DFT results

* monoclinic LaSnO2Br (space group Cm, no. 8): DFT (PBEsol) formation energy -2.36 eV/atom
* triclinic AlPO2Se2 (space group P1, no. 1): DFT (PBEsol) formation energy -1.40 eV/atom
* orthorhombic perovskite YScO3, +1.5% uniaxial strain along [100]: SevenNet-0+D3(BJ) (machine-learned potential) volume per atom 12.4 A^3/atom
* rhombohedral Pb5Se4Te (space group R3m, no. 160): BEEF-vdW directionally averaged hole effective mass (harmonic mean) 1.885 m₀
* monoclinic PrVOSe2 (space group C2/m, no. 12), -1% biaxial strain in the (001) plane: DFT (PBEsol) magnetization M 0.80 μB per atom
* orthorhombic Ag2AuCu5 (space group Amm2, no. 38), at 15 GPa: DFT (r2SCAN) density of states within about 0.2 eV of the Fermi energy 0.257 states/eV per atom
* hexagonal PbHOBr (space group P6_3mc, no. 186): DFT (PBEsol) volume per atom 19.6 A^3/atom
* HgTe (space group P3221), -3.6% uniaxial strain along [0001]: LAK absorption edge at α = 10 μm⁻¹ 2.144 eV, reflectivity at 589 nm 39.34 %, real part of the complex refractive index at 589 nm 4.332, optical extinction coefficient at a wavelength of 589 nm 0.364, real part of the complex refractive index at 193 nm 1.061, optical extinction coefficient at a wavelength of 193 nm 1.539 [experimental value: unstrained HgTe (F-43m): refractive index 3.7]
* AuCl3 (space group P21/c), +0.75% biaxial strain in the (001) plane: GW (G0W0@r²SCAN) theoretical Eg 3.16 eV
* Nb5Te4 (space group I4/m): MS-B86bl density of states within about 0.2 eV of the Fermi energy 0.584 states/eV per atom
* FePbTeO6 (space group P-31m): PET-OMat-S (machine-learned potential) B0 51 GPa
* C15 PuAl2: DFT (PBEsol) (remark: not the ground state) spin polarisation in the vicinity of the Fermi level 77.36 %, largest on-site spin moment 5.048 μB